Calculated properties

* PdAgZnIn (space group F-43m): r²SCAN+SOC near-Fermi-level density of states (DOS, window half-width ≈ 0.2 eV) 0.269 states/eV per atom, avg. Fermi velocity v$_{F}$ 13.05 10⁵ m/s
* Ti$_{2}$TaMoCo$_{12}$ (space group Fmm2): DFT-PBEsol cell parameter a 8.068 angstrom, unit-cell edge length b 10.06 angstrom, c 8.899 angstrom, mass density 9.926 g/cm³, average nearest-neighbor distance ⟨d$_{NN}$⟩ 2.455 angstrom, minimum distance from Ti to its nearest neighbors 2.508 angstrom
* Zr$_{27}$O$_{49}$ (space group P3m1), biaxial ε$_{∥}$ = +0.8%, (11$\bar{2}$0) plane: DFT-r2SCAN cell parameter a 3.594 angstrom, c 80.22 angstrom, mass density 6.058 g/cm³, average nearest-neighbor distance ⟨d$_{NN}$⟩ 2.176 angstrom, minimum distance from O to its nearest neighbors 2.086 angstrom, distance from O to its farthest first-shell neighbor 2.607 angstrom
* Rh5Ge (space group C2/m): DFT-PBEsol formation energy per atom -0.16 eV/atom
* Ga4TeSe3 (space group R3m): B1WC (remark: doubtful: it includes the strain energy of another functional's geometry) configurational energy (Pm ordering taken as zero) -4.776 meV atom⁻¹
* HfZrAl (space group P6$_{3}$/mmc): TPSS formation energy per atom -0.32 eV/atom
* MgPb$_{3}$Sn$_{2}$S$_{6}$ (space group P3m1), biaxial ε$_{∥}$ = -1%, (0001) plane: DFT-r2SCAN cell parameter a 4.043 angstrom, c 20.48 angstrom, mass density 6.161 g/cm³, average nearest-neighbor distance ⟨d$_{NN}$⟩ 2.861 angstrom, minimum distance from S to its nearest neighbors 2.702 angstrom, distance from S to its farthest first-shell neighbor 2.986 angstrom
* BeZnTe2 (space group P-4m2), -1.5% biaxial strain in the (001) plane: WC average volume per atom 24.4 A^3/atom